Computed values

crystal; symmetry; system; functional; remark; result; measured
zinc manganese oxide Zn2Mn3O8; C2/m, no. 12; -; PBE0; -; largest spin moment on one atom 2.985 μB; -
TlIn; Fd-3m; -; PET-MAD-S 1.6 (machine-learned potential); -; volume 28 Å³/atom; -
RbCs3BrICl2; P4/mmm, no. 123; -; DFT-LDA; -; mean electron mass 0.35 m_e; -
Li6PBi; P-6m2, no. 187; +1.5% biaxial strain in the (0001) plane, other dimensions held; PBE0; -; calculated band gap 1.4 eV; -
titanium silicide TiSi; Cmmm, no. 65; +0.8% biaxial strain in the (010) plane; DFT (PBEsol); -; "longest distance from Si to its first shell of neighbours 2.787 Å; strain normal to the (010) plane -1.050 %"; -
aluminum vanadium nitride Al3V3N8; P-6, no. 174; -; MACE-MPA-0 (machine-learned potential); -; lowest optical phonon at the zone centre (negative if imaginary) 89.69 cm⁻¹; -
K2NaGaP2; Ibam; +3% uniaxial strain along [010]; revPBE; doubtful; hole mass (harmonic mean over directions) 0.581 m_e; -
ordered Sn0.5Ge0.5As; I-42d, no. 122; -; LAK; -; density of states within about 0.2 eV of the Fermi level 0.217 states/eV per atom; -
ZnGeN2; R-3m, no. 166; -; SCAN; -; calculated smallest direct gap 1.266 eV; ZnGeN2 (Pna21): band gap = 3.4 eV (photoluminescence)
hafnium niobium nitride HfNbN2; P-6m2, no. 187; -; rSCAN; -; volume 11 Å³/atom; -
titanium molybdenum sulfide TiMoS4; P-6m2, no. 187; -0.75% uniaxial strain along [1-100]; DFT-LDA; -; volume 17 Å³/atom; -
tin zinc oxide SnZn4O5; R3m, no. 160; -; MACE-MPA-0 (machine-learned potential); -; "elastic constant C11 128.1 GPa; elastic constant C12 108.8 GPa; elastic constant C13 56.60 GPa; elastic constant C33 180.3 GPa; elastic constant C44 -38.83 GPa"; -
CsCl-type CsBr; Pm-3m, no. 221; at 1 GPa; PBE+D3(BJ); -; calculated band gap 4.7 eV; CsBr (CsCl type, Pm-3m) at ambient pressure: band gap = 7.3 eV (mostly low-temperature values)
L10 TiAl; -; +1% uniaxial strain along [100]; revTPSS; -; volume 16 Å³/atom; -
hafnium nickel silicide HfNiSi2; Pmm2, no. 25; at 5 GPa; DFT (PBE); -; density of states within about 0.4 eV of the Fermi level 0.396 states/eV per atom; -
Pd2Te2SeS; Pm, no. 6; -; PET-MAD-S 1.6 (machine-learned potential); -; "shear modulus (Hill average) 23.84 GPa; Young's modulus (Hill average) 62.05 GPa; Poisson's ratio (Hill average) 0.301; longitudinal speed of sound in a polycrystal 3.388 km/s; transverse speed of sound in a polycrystal 1.807 km/s; elastic Debye temperature 214.7 K"; -